DFT results

Q: What does HSE06 on r2SCAN+rVV10 geometries give for AlN with 8.33% cation-site Sc doping in the layered-hexagonal (h-BN-type) phase, layers held planar (in-plane lattice fixed to that of wurtzite (0001) at +3% biaxial strain, one Al₄₄Sc₄N₄₈ special quasirandom structure) (remark: not checked against measurements)?
A: The total energy difference with respect to the wurtzite-phase film is 168.6 meV per formula unit.

Task: estimate the r2SCAN meta-GGA result for GaN with 8.33% cation-site Y doping in the layered-hexagonal (h-BN-type) phase, layers held planar (in-plane lattice fixed to that of wurtzite (0001) at +3% biaxial strain, one Ga₄₄Y₄N₄₈ special quasirandom structure) (remark: not checked against measurements).
Answer: total energy difference with respect to the wurtzite-phase film 376.9 meV per formula unit

Task: estimate the DFT-LDA result for planar-constrained hexagonal h-AlN with 8.33% of the cations replaced by Zn and 8.33% by Si (in-plane lattice fixed to that of wurtzite (0001) at +1% biaxial strain, one Al₄₀Zn₄Si₄N₄₈ special quasirandom structure) (remark: not checked against measurements).
Answer: total energy difference with respect to the wurtzite-phase film 351.1 meV per formula unit

Q: What does DFT (PBEsol) give for planar-constrained hexagonal h-AlN with 25% of the cations replaced by Mg and 12.5% by Ta (in-plane lattice fixed to that of wurtzite (0001) at +3% biaxial strain, one Al₃₀Mg₁₂Ta₆N₄₈ special quasirandom structure) (remark: not checked against measurements)?
A: The total energy difference with respect to the wurtzite-phase film is 28.9 meV per formula unit.

Task: estimate the r2SCAN+rVV10 result for layered hexagonal (held flat) GaN with La on 8.33% of the cation sites (clamped to the wurtzite phase's (0001) plane at -1% biaxial strain, one quasi-random Ga44La4N48 cell) (remark: not checked against measurements).
Answer: total energy difference with respect to the wurtzite-phase film 535.9 meV per formula unit

Q: What does HSE06 on r2SCAN+rVV10 geometries give for GaN with 8.33% cation-site B doping in the layered-hexagonal (h-BN-type) phase, layers held planar (in-plane lattice fixed to that of wurtzite (0001) at -3% biaxial strain, one Ga₄₄B₄N₄₈ special quasirandom structure) (remark: not checked against measurements)?
A: The total energy difference with respect to the wurtzite-phase film is 528.7 meV per formula unit.

Q: What does r2SCAN+rVV10 give for AlN with 16.7% cation-site In doping in the layered-hexagonal (h-BN-type) phase, layers held planar (in-plane lattice fixed to that of wurtzite (0001) at +3% biaxial strain, one Al₄₀In₈N₄₈ special quasirandom structure) (remark: not checked against measurements)?
A: The total energy difference with respect to the wurtzite-phase film is 302.4 meV per formula unit.

Q: What does DFT (PBEsol) give for AlN with 33.3% cation-site Lu doping in the layered-hexagonal (h-BN-type) phase, layers held planar (in-plane lattice fixed to that of wurtzite (0001) at -2% biaxial strain, one Al₃₂Lu₁₆N₄₈ special quasirandom structure) (remark: not checked against measurements)?
A: The total energy difference with respect to the wurtzite-phase film is 420.8 meV per formula unit.

Task: estimate the r2SCAN+rVV10 result for AlN with the flat-layer hexagonal structure, held unbuckled (in-plane lattice fixed to that of wurtzite (0001) at +1% biaxial strain) (remark: not checked against measurements).
Answer: total energy difference with respect to the wurtzite-phase film 356.3 meV per formula unit

Q: What does DFT-LDA give for GaN with 50% cation-site Sc doping in the layered-hexagonal (h-BN-type) phase, layers held planar (in-plane lattice fixed to that of wurtzite (0001) at +3% biaxial strain, one Ga₂₄Sc₂₄N₄₈ special quasirandom structure) (remark: not checked against measurements)?
A: The total energy difference with respect to the wurtzite-phase film is 41.8 meV per formula unit.

Task: estimate the r2SCAN meta-GGA result for Al₀.₆₇Sc₀.₃₃N with 8.33% cation-site Ga doping in the layered-hexagonal (h-BN-type) phase, layers held planar (in-plane lattice fixed to that of wurtzite (0001) at 0% biaxial strain, one Al₂₈Sc₁₆Ga₄N₄₈ special quasirandom structure) (remark: not checked against measurements).
Answer: total energy difference with respect to the wurtzite-phase film 256.0 meV per formula unit

Q: What does r2SCAN meta-GGA give for GaN with the flat-layer hexagonal structure, held unbuckled (in-plane lattice fixed to that of wurtzite (0001) at -3% biaxial strain) (remark: not checked against measurements)?
A: The total energy difference with respect to the wurtzite-phase film is 693.8 meV per formula unit.